## 4H-SiC [P63mc], vanadium (V, which isn't a vacancy) on Si's site next to a vacancy of C, on the hexagonal site of C and the hexagonal site of Si, net spin 1 μB at charge 0 and 0 μB at charge -1
HISS results
remark: the spin is unsure; this method missed its lab check
transition level above valence band (0/-1): 2.10 eV
transition level below conduction band (0/-1): 1.58 eV

## O_i defect in amorphous Ga-Zn oxide, cation ratio Ga:Zn = 5:1, at a site where it relaxes in charge state 0 to a peroxide ion, with O–Ga bonds of 1.94 and 2.03 Å on one O and 1.91 and 2.08 Å on the other
r2SCAN results
remark: a learned potential made the glass; not checked against measurements, and a related check on crystals missed; a single hole may be bound too weakly; one site in one model; a lower form of another sort isn't counted
transition level above valence band (-1/-2): 0.20 eV

## ordered Mg0.75Cd0.25Te [P-43m], point defect P_i, alloy with an ordered atomic arrangement
HSE06 results
remark: a lower state may be missing; spin-orbit coupling matters here, and is left out; a charge may not be stable; the host's gap may be too narrow; this method missed its lab check
transition level above valence band (+1/0): 1.28 eV
transition level below conduction band (+1/0): 1.47 eV
transition level above valence band (0/-1): 1.30 eV
transition level below conduction band (0/-1): 1.45 eV

## ordered Mg0.125Zn0.875Se [F-43m], point defect P_Zn, ordered alloy, 24g site, 4 Se neighbours at a mean 2.46 Å
r2SCAN with HSE06 band edges results
remark: a charge may not be stable; an unsure finite-size correction; the host's gap may be too narrow
transition level above valence band (+3/+2): 0.19 eV
transition level below conduction band (+3/+2): 2.30 eV

## ordered Mg0.25Zn0.75Se [P-43m], point defect Ge_Zn, alloy with an ordered atomic arrangement
DD-RSH-CAM results
remark: a charge may not be stable
transition level above valence band (+2/+1): 1.66 eV
transition level below conduction band (+2/+1): 1.71 eV
transition level above valence band (+1/0): 1.85 eV
transition level below conduction band (+1/0): 1.52 eV

## stibnite diantimony trisulfide, point defect F_i
HSE06 results
remark: a lower state may be missing; the guest may have taken a host atom's site; this method missed its lab check
transition level above valence band (+3/+1): 0.51 eV
transition level below conduction band (+3/+1): 1.32 eV

## quartz-type germanium(IV) oxide, point defect Au_Ge
G0W0@r2SCAN + r2SCAN relaxation energies results
remark: spin-orbit coupling matters here, and is left out; less sure for a partly filled d or f shell; an unsure finite-size correction; the host's gap may be too narrow; not converged with the cell's size; not checked against measurements
transition level above valence band (-1/-3): 5.54 eV

## alpha-aluminium trifluoride, point defect Mn_i
DD-RSH-CAM results
remark: a lower state may be missing; less sure for a partly filled d or f shell; the carriers may be the host's own; a charge may not be stable; the host's gap may be too wide; the guest may have taken a host atom's site; this method missed its lab check
transition level above valence band (+3/+2): 2.37 eV
transition level below conduction band (+3/+2): 13.16 eV

## Rh interstitial in a-TiSi2O6, energetically preferred site of each cell, arithmetic mean over cells
r2SCAN results
remark: not checked against measurements; a learned potential made the glass
transition level above valence band (+3/+2): 0.86 eV
transition level above valence band (+2/+1): 1.38 eV
transition level above valence band (+1/0): 2.66 eV
transition level above valence band (0/-1): 3.27 eV

## alpha-aluminum(III) oxide, point defect Ni_i, net spin moment: 1 μB for charge +1, 0 μB for charge 0
HISS results
remark: this method missed its lab check
transition level above valence band (+1/0): 7.13 eV
transition level below conduction band (+1/0): 2.31 eV

## added cobalt atom in amorphous SiO2 with OH/Si = 1/6, energetically preferred site of each cell, arithmetic mean over cells
PBEsol on r2SCAN geometries results
remark: not checked against measurements; the glass is a bond-switching model
transition level above valence band (+2/+1): 1.82 eV
transition level above valence band (+1/0): 3.01 eV
transition level above valence band (0/-1): 3.92 eV

## rutile titanium(IV) oxide, point defect Ni_Ti, net spin moment: 2 μB for charge +2, 1 μB for charge +1
HSE06 results
remark: the same atoms are lower as another defect; the spin is unsure; one charge is never the lowest (negative U); depends on the cell's size; the host itself traps this carrier about as well
transition level above valence band (+2/+1): 0.39 eV
transition level below conduction band (+2/+1): 3.03 eV

## ordered Ga0.5Al0.5Sb [P-4m2], point defect Si_Al, alloy with an ordered atomic arrangement
r2SCAN+rVV10 with HSE06 band edges + a hydrogenic model with r2SCAN's band mass results
remark: spin-orbit coupling matters here, and is left out; not converged with the cell's size; this method missed its lab check
transition level above valence band (+1/0): 1.08 eV
transition level below conduction band (+1/0): 0.01 eV

## zinc-blende AlP [F-43m], interstitial Pt
HSE06 results
remark: a lower state may be missing; spin-orbit coupling matters here, and is left out; less sure for a partly filled d or f shell; this method missed its lab check
transition level above valence band (+1/0): 0.50 eV
transition level below conduction band (+1/0): 1.78 eV

## ordered In0.5Al0.5P [P-4m2], point defect Au_In
HSE06 results
remark: spin-orbit coupling matters here, and is left out; less sure for a partly filled d or f shell
transition level above valence band (+1/0): 0.23 eV
transition level below conduction band (+1/0): 2.04 eV
transition level above valence band (0/-1): 0.62 eV
transition level below conduction band (0/-1): 1.65 eV
transition level above valence band (-1/-2): 1.23 eV
transition level below conduction band (-1/-2): 1.03 eV

## cubic CeO2, Ag on Ce's site
DD-RSH-CAM results
remark: less sure for a partly filled d or f shell; r2SCAN misplaces the host's 4f levels
transition level above valence band (+2/-1): 1.94 eV
transition level below conduction band (+2/-1): 3.19 eV
transition level above valence band (-1/-3): 2.13 eV
transition level below conduction band (-1/-3): 3.00 eV

## La interstitial in a-MgAl2O4, energetically preferred site of each cell, arithmetic mean over cells
DD-PBE0 on r2SCAN geometries results
remark: not checked against measurements; a learned potential made the glass; charge or spin leaves the guest in some cells; a charge between them is left out, as it didn't stay on the guest
transition level above valence band (+3/+1): 5.35 eV

## Ni interstitial in a-HfSiO4, energetically preferred site of each cell, arithmetic mean over cells
HSE06 on r2SCAN geometries results
remark: not checked against measurements; a learned potential made the glass
transition level above valence band (+2/+1): 3.01 eV
transition level above valence band (+1/0): 4.58 eV
transition level above valence band (0/-1): 4.71 eV

## GaAl3P4 [P-43m], Re on Al's site, an ordered alloy
r2SCAN with HSE06 band edges results
remark: spin-orbit coupling matters here, and is left out; less sure for a partly filled d or f shell
transition level above valence band (+2/+1): 0.33 eV
transition level below conduction band (+2/+1): 1.98 eV
transition level above valence band (+1/0): 0.94 eV
transition level below conduction band (+1/0): 1.36 eV
transition level above valence band (0/-1): 2.15 eV
transition level below conduction band (0/-1): 0.16 eV

## zinc-blende cadmium(II) telluride, point defect Zr_Cd, net spin moment: 0 μB for charge +2, 1 μB for charge +1
HISS results
remark: this method missed its lab check
transition level above valence band (+2/+1): 0.83 eV
transition level below conduction band (+2/+1): 1.02 eV

## Zn substitutional at the Se site of freestanding single-layer 2H-WSe2
HSE06 results
remark: such values missed their lab check
transition level above valence band (+1/0): 0.24 eV
transition level below conduction band (+1/0): 1.84 eV
transition level relative to the vacuum level (+1/0): -5.24 eV
transition level above valence band (0/-1): 1.49 eV
transition level below conduction band (0/-1): 0.58 eV
transition level relative to the vacuum level (0/-1): -3.98 eV

## one excess Y atom in hydrogenated a-Si with 10% H, energetically preferred site of each cell, arithmetic mean over cells
PBEsol on r2SCAN geometries results
remark: not checked against measurements; a learned potential made the glass; charge or spin leaves the guest in some cells; this method may prefer other sites; inside a band
transition level above valence band (+3/+2): -0.07 eV

## zinc-blende indium monophosphide, point defect Ta_In, ground-state configuration in each charge state
DD-r2SCAN results
transition level above valence band (+1/0): 0.91 eV
pressure coefficient of the transition level's height above the valence band (+1/0): -9 meV/GPa
pressure coefficient of the transition level's depth below the conduction band (+1/0): 96 meV/GPa

## m-hafnium(IV) oxide, (Lu_Hf–Lu_Hf) defect complex, total spin moment of 1 μB in the -1 charge state and 0 μB in the -2 charge state, with a metastable structure in the -1 charge state
r2SCAN results
remark: one charge is never the lowest (negative U); the pair isn't bound at some charges; this method missed its lab check
transition level above valence band (-1/-2): 0.26 eV
transition level below conduction band (-1/-2): 4.32 eV